DFT results

Within RPBE, the strontium titanium tin oxide Sr2TiSnO6 (P4/m) ((110)-plane biaxial strain: -2.25%) is found to have a direction-averaged hole mass mh (harmonic mean) of 1.165 m_e.

Within WC, Al2In2P3As (Pmm2) is found to have an E_f of -0.37 eV per atom.

Ga2In3P3As2 (R3m) (pressure: 3 GPa) was studied in SevenNet-0 (machine-learned potential), where its V/N equals 24.1 A^3/atom.

Within GW (G0W0 from PBEsol), ordered GaSe0.5S0.5 (P63mc) is found to have a computed lowest direct band-gap energy E_dir of 2.122 eV.

Within PBE+D4, CdZnSeTe (Pmm2) (under uniaxial strain of +2% in the [010] direction) is found to have a direction-averaged hole mass mh (harmonic mean) of 0.158 m_e, a strain energy Es of 1.779 meV/atom and an axial stress under uniaxial loading (tensile positive) of 0.994 GPa.

Within MACE-MPA-0 (machine-learned potential), the lanthanum magnesium silicide LaMgSi (I41md) is found to have a V/N of 25.4 A^3/atom.

Co2Cu intermetallic (P4/mmm) was studied in revPBE, where its magnetic moment equals 1.20 μ_B/atom.

Within r²SCAN, Ti2Ru4PtAl3 intermetallic (R3m) (under uniaxial strain of +3% in the [0001] direction) is found to have a density of states within about 0.2 eV of the Fermi energy of 0.331 states/eV per atom, a strain energy Es of 10.29 meV/atom and an axial stress under uniaxial loading (tensile positive) of 7.949 GPa.